AuNi2Co3Te2 in P3m1
functional: r²SCAN
remark: the magnetic order is undecided
largest atomic magnetic moment: 2.13 Bohr magnetons
net magnetization: 0.60 T
absolute DOS spin polarization at EF: 29 %
ferromagnetic stabilization energy relative to the lowest competing magnetic order: 0.0 meV per magnetic atom